Calculated properties

compound & system & method & remark & result \\
\hline
fully strained (unrelaxed in-plane) epitaxial W layer on Re(0001) & - & r2SCAN+rVV10 & - & minimum principal in-plane strain of the film relative to its bulk bcc (110) plane (tension positive) -13.0 %; first principal misfit strain (the higher of the two), film vs own bcc (110), positive for stretching 6.6 %; equi-biaxial in-plane strain referenced to volume-matched fcc (111) (positive = tensile) -2.3 % \\
pristine Co(0001) & reaction Ru(C6H6)(chd) → C12H13Ru* + H* (by C-H scission; Ru(C6H6)(chd) = (benzene)(1,3-cyclohexadiene)ruthenium), surface cell area 0.84 nm², p = 10 Pa & transition-state theory on rev-vdW-DF2//r2SCAN+rVV10 & this method missed its lab check on sticking probabilities; a higher saddle may lie on the way; crowded by its periodic images; the adsorbed molecule has a nearly broken bond & Arrhenius activation energy at 250 °C, relative to the adsorbed state 1.01 eV; decadic logarithm of the rate coefficient in s⁻¹ for reaction out of the adsorbed state at 250 °C 3.1 \\
gas-phase ligand-exchange reaction SiHCl3 + AlH(CH3)2 → SiH2Cl2 + Al(CH3)2Cl & - & transition-state theory with Eckart tunneling on PBE0-D3(BJ)//ωB97X-D3(BJ) & not checked against measurements; overstated, as the saddle lies below the reactants & log10 of the high-pressure-limit rate constant (cm³ molecule⁻¹ s⁻¹) at 100 °C -13.7; log10 of the high-pressure-limit rate constant (cm³ molecule⁻¹ s⁻¹) at 200 °C -13.9; log10 of the high-pressure-limit rate constant (cm³ molecule⁻¹ s⁻¹) at 300 °C -14.1; log10 of the high-pressure-limit rate constant (cm³ molecule⁻¹ s⁻¹) at 400 °C -14.2 \\
AlH(CH3)2Cl* → AlH(CH3)Cl* + CH3* reaction on aluminum-terminated γ-TiAl(110) & - & r2SCAN+rVV10//rev-vdW-DF2 & this method puts whole depositions too far uphill; a bond is so stretched that an adsorbate may be little more than its pieces; the slab's lower magnetic state isn't used & reaction energy at infinite separation of the adsorbed species 0.16 eV \\
the reaction H2O* + F* → HF* + OH* on Mo(110) precovered with 10.7 F per nm² & 1.12 nm² cell & harmonic transition-state theory on optB88-vdW//rev-vdW-DF2 & the same calculation in rev-vdW-DF2 missed its lab check on clean surfaces' barriers; the layer rearranges into a higher form than its reference, and a lower one may exist; the layer has a lower arrangement that the search missed & lg(k_f/s⁻¹) at 200 °C, site-normalised, unit coverages 6.9; lg(k_f/s⁻¹) at 300 °C, site-normalised, unit coverages 8.3; lg(k_f/s⁻¹) at 400 °C, site-normalised, unit coverages 9.2 \\
polar orthorhombic (Pca21) ZrO2 with Si on 6.25% of the cation sites & -2% biaxially strained (001) film, disorder represented by a single Zr30Si2O64 SQS, concerted polarization flip along the tetragonal pathway & DFT (LDA) & the same calculation in r2SCAN+rVV10 missed its lab check; real films switch at far lower fields & E_c (intrinsic, max. path slope, forward) 18.0 MV/cm; backward-switching intrinsic E_c, from the steepest gradient of the energy–polarization path 14.4 MV/cm \\
the aqueous oxidation of the Si-Si bond of Si(SiH3)2(OH)-SiH3 (a cluster model of silicon) by peracetic acid with HF & 3 further explicit waters, etchant at 1 mol/L, its parts already together, multistep oxidation & r2SCAN-D4/SMD//B3LYP-D4 & this method missed its lab check; the change with temperature is unreliable & base-10 logarithm of the per-bond Eyring rate in s⁻¹ at 80 °C and a pre-associated etchant concentration of 1 mol L⁻¹ -0.1 \\
the third intermediate in the aqueous cleavage of the B-N bond of B(OH)2-NHBH2 (a cluster model of boron nitride) by H3PO4 & 3 further explicit waters, etchant at 1 mol/L, associative path; at this point: adduct & B3LYP-D4/C-PCM & - & B-N bond distance (bond to the leaving group) 1.703 Å \\
the reaction Ru(Me-amd)* + O* → Ru* + CH3NC(CH3)(O)NCH3* on Ru(10-15) & Me-amd: N,N'-dimethylacetamidinate & r2SCAN+rVV10//rev-vdW-DF2 & this method puts whole depositions too far uphill & reaction energy at infinite separation of the adsorbed species 1.14 eV \\
hydroxyl-covered (0001) face of alpha-Al2O3 bearing 15.3 bridged OH groups per square nanometre & O atom (in C2H6AlO3; bonded to 2 O) of the adsorbed product of the step O-AlMe2* + O3 → O-AlMe(OOOMe)* (earlier: AlMe3 monomer binds at O-H and loses Me as CH4), adsorbate coverage of 0.73 per nm² & HSE06 ΔSCF on r2SCAN+rVV10 geometries & its lab check passed, but had no case like this; the product may have lower forms; less sure, as electrons probably drifted into a level that the hole pulls down & O 1s core-level binding energy (CLBE, from the surface's pre-adsorption vacuum level, aligned to one measured peak) 538.61 eV; oxygen 1s core-electron binding energy shift (ΔCEBE) from the same level in the substrate 4.45 eV \\
the gas-phase reaction SiH2(NEt2)2 → SiH2(NHEt)(NEt2) + C2H4 & - & ωB97M-V//PBE0-D3(BJ) & not checked against measurements & ΔH‡_298K for a single step 283.8 kJ/mol; single-step Gibbs free energy barrier at 298 K and 1 bar 288 kJ/mol; single-step Gibbs free energy barrier at 500 K and 1 bar 289 kJ/mol; single-step Gibbs free energy barrier at 700 K and 1 bar 290 kJ/mol \\
gas-phase reaction CHCCHCHCHO → CHCHCCH + HCO & - & CCSD(T)//PBE0-D3(BJ) & not checked against measurements & enthalpy of reaction at 298 K 409.7 kJ/mol \\
hydrogenated amorphous silicon carbonitride (SiCN:H) with 21% H (modelled as Si46N32C26H28) & reaction Si-H + NH3 → Si-NH2 + H2 of one molecule with one Si-H bond, at one 1.49 Å bond picked for a low transition state, with the attacked Si bonded to 1 H and 3 N, and the leaving H to 1 Si & r2SCAN on r2SCAN+rVV10 geometries & not checked against measurements; the glass is a bond-switching model; this glass's gap and easiest reactions may be those of defects & energy of the molecular precursor state relative to the gas-phase molecule plus the empty glass -0.25 eV \\
3C-CSi & In_{C} center, atoms exchanged with reservoirs of the pure elements & r2SCAN with HSE06 band edges & not converged with the cell's size; not checked against measurements & formation energy (E_F = E_g/2) 8.99 eV; stable charge state q at midgap E_F 2 e \\
Si(100) 2×1 with both atoms of every dimer bearing one H & etch step (*Si)2(*SiH)SiF + H2O(g) → (*Si)(*SiH)SiF(OH) + *SiH (H2O breaking the Si-Si back bond), surface unit cell of 1.18 nm² & RPBE//r2SCAN+rVV10 & not checked against measurements & adsorption energy before reaction (negative if bound) 0.06 eV; reaction energy relative to the separated reactants 0.13 eV \\
amorphous InGaZnO4 of low density (5.24 g/cm³) & Ga atom (bonded to 4 O; 3.69 Å from the defect) at an O vacancy holding two H (charge +2; as one H on metal and a hydroxyl; the missing O was bonded to 2 Ga and 2 Zn; nearest metals Ga at 1.8 Å, Ga at 1.9 Å, Zn at 2.6 Å, Zn at 3.4 Å and Zn at 3.6 Å) & DFT (r2SCAN) & such values missed their lab check; a learned potential made the glass; includes a lasting rearrangement of the glass & nuclear quadrupole coupling constant C_Q of ⁷¹Ga -7.3 MHz; asymmetry η_Q of the quadrupole coupling tensor 0.64 \\